DFT results

binary-encounter-Bethe (BEB) theory on Hartree-Fock orbitals with an ωB97M-V threshold run on gaseous Ir(NH3), name: ammineiridium (remark: not checked against measurements; Hartree-Fock's electronic state may differ from DFT's) finished: total ionization cross section at an incident electron energy of 8 eV = 0.380 Å², total ionization cross section at an incident electron energy of 10 eV = 1.34 Å², total ionization cross section at an incident electron energy of 12 eV = 2.66 Å², total ionization cross section at an incident electron energy of 15 eV = 4.33 Å², total ionization cross section at an incident electron energy of 20 eV = 6.40 Å², total ionization cross section at an incident electron energy of 30 eV = 9.02 Å²
TASK on r²SCAN geometries run on Ge (Fd-3m) doped with 0.781 at.% substitutional B (3.4×10²⁰ cm⁻³), regularly spaced neutral dopants, constrained to the pristine r2SCAN cell, no SO coupling, CBM assigned to the L point (remark: the same calculation in HSE06 missed its lab check) finished: optical bandgap increase with EF lowered rigidly in the undoped host bands to give the same hole count = 0.450 eV, optical hole mass with EF shifted rigidly in the undoped host bands to give the same hole count = 0.249 m_0, bare plasma energy for the same number of holes in the rigid bands of the undoped host = 1.38 eV
TASK run on oxygen vacancy near the a-HfO2/a-InGaZn4O7 interface, 0.9 Å deep in a-InGaZn4O7, measured from interface 2 (remark: one site in one model; shallow levels aren't counted; a nearby site is lower; a lower state of another sort isn't counted; a lower structure may be missing) finished: stable charge state q at EF = EV (amorphous InGaZn4O7) = 2 e, q at EF = E_CBM of amorphous InGaZn4O7 = 0.00 e
HSE06 run on silicon, platinum substitutional, charge +1, spin 1/2, about C3v symmetry, nucleus: Si with 4 Si at 2.36 Å, 9.81 Å from the atom with the most spin, mean of 3 alike finished: N↑ − N↓ in the atom's Voronoi cell = 0.008 electrons, Np↑ − Np↓ in the atom's PAW sphere = 0.003 electrons
r2SCAN run on amorphous 1:1:2 indium-gallium-zinc oxide, Ga atom (bonded to 4 O; 3.80 Å from the defect) at an O vacancy holding two H (charge +2; as one H on metal and a hydroxyl; the missing O was bonded to 1 In and 3 Zn; nearest metals Zn at 2.0 Å, Zn at 2.0 Å, In at 2.1 Å, Zn at 2.4 Å and Zn at 3.6 Å) (remark: such values missed their lab check; a learned potential made the glass) finished: ⁷¹Ga quadrupolar coupling constant C_Q = -14.6 MHz, quadrupolar asymmetry = 0.68
r²SCAN+rVV10//rev-vdW-DF2 run on surface reaction BI* + H* → HI* + B* on the Mo(110) surface (remark: not checked against measurements) finished: ΔE of reaction with adsorbates at infinite separation = 1.56 eV
transition-state theory on optB88-vdW//r²SCAN+rVV10 run on amorphous SiO2 with 4.1×10¹⁴ OH/cm², reaction [C2H3O2]* + TiCl4 → Cl* + [C2H3O2]TiCl3 at a full inhibitor layer of acetic acid (bound by AcOH + OH* → C2H3O2* + H2O; 3.4 per nm²), in-plane cell area 1.45 nm², pressure of the gas 10 Pa (remark: not checked against measurements; an unconfirmed saddle; one patch of a glass that a learned potential made; the separated products may be too high; the slab has a lower form; with estimated vibrations) finished: log10(r_net / s⁻¹) per site at 150 °C, competing reactions neglected = -6.8, log10(r_net / s⁻¹) per site at 250 °C, competing reactions neglected = -5.7, log10(r_net / s⁻¹) per site at 350 °C, competing reactions neglected = -4.8
r2SCAN run on In-doped ZnO (P63mc, 1.39% of Zn sites substituted, 5.9×10²⁰ cm⁻³), periodically repeated neutral dopants, lattice constants fixed at the undoped r2SCAN values, no SOC (remark: not checked against measurements) finished: shift of the lowest VBM sublevel (doped − undoped) = -0.249 eV, spectral weight of the lowest sublevel of the split valence band edge = 9 %, change in energy with doping of the next-to-lowest level arising from valence band edge splitting = 0.010 eV, second-lowest-sublevel spectral weight of the split valence band edge Ev = 88 %
LAK on r²SCAN geometries run on a-InGaZnO4 at a low density of 5.53 g/cm³, Zn atom (neighbours O at 1.88, 1.89 and 1.95 Å; H at 1.82 Å; nearest metal Ga at 3.09 Å; 1.82 Å from the defect) at interstitial H (charge 0; as H on metal; nearest metals Zn at 1.7 Å, Zn at 1.8 Å, Ga at 3.1 Å, Zn at 3.4 Å and Ga at 3.6 Å) (remark: a learned potential made the glass; the structure isn't a minimum in HSE06; this form is never the stable one in HSE06) finished: s contribution to the local spin moment in the PAW sphere = -0.011 electrons, np↑ − np↓ within the atomic PAW sphere = 0.001 electrons, d spin density integrated over the atom's PAW sphere = 0.047 electrons
PBE0-D3(BJ)//ωB97X-D3(BJ) run on the gas-phase dissociative electron attachment e⁻ + PHBr2 → PHBr + Br⁻ (remark: not checked against measurements) finished: 0 K thermochemical threshold energy = -0.58 eV
PBEsol (partly with r²SCAN force constants) + T-matrix and Boltzmann transport run on tetragonal rutile tin dioxide, germanium dopant on a tin site, neutral defects at 1e20 cm⁻³ (remark: the same calculation in r2SCAN missed its lab check) finished: avg. phonon-defect relaxation rate 1/τ_def (f = 1.5 THz) = 0.38 ns⁻¹, avg. phonon-defect relaxation rate 1/τ_def (f = 2 THz) = 1.3 ns⁻¹, avg. phonon-defect relaxation rate 1/τ_def (f = 3 THz) = 13 ns⁻¹, avg. phonon-defect relaxation rate 1/τ_def (f = 4 THz) = 31 ns⁻¹, avg. phonon-defect relaxation rate 1/τ_def (f = 6 THz) = 31 ns⁻¹, avg. phonon-defect relaxation rate 1/τ_def (f = 8 THz) = 62 ns⁻¹
optB88-vdW//r²SCAN+rVV10 run on amorphous Si3N4 with 4.3×10¹⁴ cm⁻² NH2 and 4.3×10¹⁴ cm⁻² NH, reaction N-H* + Ru(EtCp)2 → N-Ru(EtCp)* + EtCpH (Ru(EtCp)2 = bis(ethylcyclopentadienyl)ruthenium) at a full inhibitor layer of acetic acid (bound by AcOH + NH2* → C2H3O2* + NH3; 4.3 per nm²), less one molecule per cell,, A = 1.16 nm² per cell (remark: not checked against measurements; a spectator ligand has slipped on or left its metal; an unconfirmed saddle; its edge-sharing tetrahedra may be unusually reactive; one patch of a glass that a learned potential made; the slab has a lower form) finished: energy of the transition state with respect to the separated reactants = 1.85 eV, activation energy from the adsorbed state = 3.00 eV, ΔETS, inhibited minus uninhibited surface, each at its best site = 0.56 eV
r²SCAN-D4//ωB97X-D3(BJ) run on gas-phase dissociative ionization e⁻ + Si(OH)2(OMe)2 → Si(OH)(OMe)2⁺ + OH + 2 e⁻ (remark: not checked against measurements) finished: 0 K thermochemical threshold energy = 12.02 eV
rev-vdW-DF2 run on reaction Ru(Me-amd)2(CO)2(g) + 1/3 Si3H8(g) → RuSi(s) + 2 CH3NCCH2(g) + 2 HCN(g) + 2 CO(g) + 13/3 H2(g), Me-amd: N,N'-dimethylacetamidinate (remark: this method missed its lab check, putting depositions too far uphill) finished: reaction energy (electronic) = 7.55 eV, Gibbs free energy of reaction at 200 °C and 1 bar partial pressure of each gas = 0.42 eV, Gibbs free energy of reaction at 300 °C and 1 bar partial pressure of each gas = -0.83 eV, Gibbs free energy of reaction at 400 °C and 1 bar partial pressure of each gas = -2.08 eV
RPBE run on Ag(111) substrate with a pseudomorphic Fe coating (remark: the same calculation in r2SCAN+rVV10 missed its lab check on wetting) finished: incremental formation energy per atom of layer 1 vs. unstrained bulk metal (negative values indicate wetting) = 1.35 eV, ΔE per atom for adding monolayer 2 from unstrained bulk metal = -0.03 eV, ΔE per atom for adding monolayer 3 from unstrained bulk metal = 0.48 eV, change in surface energy on adding the first monolayer, relative to the bulk metal = 2.81 J m-2, Eb per atom at 1 ML vs. free atoms (positive = bound) = 2.92 eV, energy cost per atom of placing the first monolayer in the second layer, with the substrate's top layer above it = -0.44 eV
LDA run on B-doped wurtzite Al0.67Sc0.33N with B on 8.33% of cation sites, (0001) film, 0% biaxial strain, Al28Sc16B4N48 SQS cell, homogeneous polarization switching via the h-BN-like structure finished: Psp (half the switching charge along c) = 95.4 μC/cm²
RPBE on r²SCAN+rVV10 geometries run on isolated Zn adatom on free-standing graphene containing a Stone-Wales defect (remark: not checked against measurements) finished: penetration barrier through the sheet from the landing site = 6.26 eV
HSE06 run on wurtzite AlN with Mg on 12.5% of the cation sites and Sn on 12.5% of the cation sites, stress-free, one quasi-random Al36Mg6Sn6N48 cell, single domain (remark: not checked against measurements) finished: elastic tensor component C11 = 349 GPa, elastic tensor component C12 = 130 GPa, elastic tensor component C13 = 104 GPa, elastic tensor component C33 = 317 GPa, elastic tensor component C44 = 104 GPa
PBE0-D3(BJ)//ωB97X-D3(BJ) run on Ta((CH3)3CN)(N(CH3)2)3 + N2H4 → Ta((CH3)3CNH)(N(CH3)2)3(NH2NH) (addition, gas phase) (remark: not checked against measurements) finished: H(products) − H(reactants) at 298 K = -58.3 kJ/mol
ωB97M-V//ωB97X-D3(BJ) run on gaseous RuCl(CO), name: carbonylchlororuthenium (remark: a ground state's spin is unsure) finished: Ru 4d contribution to the hole orbital after ionisation without geometry relaxation = 45 %, Cl 3p contribution to the hole orbital after ionisation without geometry relaxation = 43 %, O 2p contribution to the hole orbital after ionisation without geometry relaxation = 5 %, C 2p contribution to the hole orbital after ionisation without geometry relaxation = 5 %, hole-orbital RMS radius (vertical ionisation) = 1.9 Å
r2SCAN run on polar orthorhombic (Pca21) ZrO2 with Cr on 6.25% of the cation sites and compensating vacancies on 1.56% of the O sites, stress-free, one quasi-random Zr30Cr2O63 cell, uniform polarization reversal with the polar and spacer layers swapping roles (remark: not checked against measurements) finished: energy barrier for polarization reversal = 33.6 meV per formula unit, end-point energy difference of the switching path (final minus initial) at fixed dopant arrangement = 17.7 meV per formula unit, Psp (half the switching charge along c) = 43.5 μC/cm²
DLPNO-CCSD(T)/CBS//B3LYP-D4 plus ωB97M-V/SMD solvation run on aqueous-phase oxidation of Ge(SiH3)(OH)2-SiH3 (a cluster representing SiGe) at the Ge-Si bond by the HO2⁻ ion, 1 further explicit water, etchant at 1 mol/L, an alternative to the lowest path found, multistep oxidation (remark: this method missed its lab check; rough, as a constrained structure stands in for a saddle; with so few waters the separated reactants lie too high, so the etchant seems too reactive; ωB97M-V's barriers for Ge and SiGe are far above those from measured etch rates) finished: largest free energy barrier at 25 °C measured from the reactants or any preceding minimum = 32.5 kJ/mol
RPBE//rev-vdW-DF2 run on elementary step SiCl3N(CH3)2* → N(CH3)2* + SiCl3* on Si-terminated IrSi(011) (b < a < c setting) (remark: only an estimate, as no saddle converged; further bonds break past the saddle) finished: ETS − E(gas-phase reactant) = 0.66 eV
CCSD(T)//ωB97X-D3(BJ) run on the gas-phase dissociative ionization e⁻ + GaH2(AsH3) → GaH2⁺ + AsH3 + 2 e⁻ (remark: not checked against measurements) finished: 0 K thermochemical threshold energy = 7.34 eV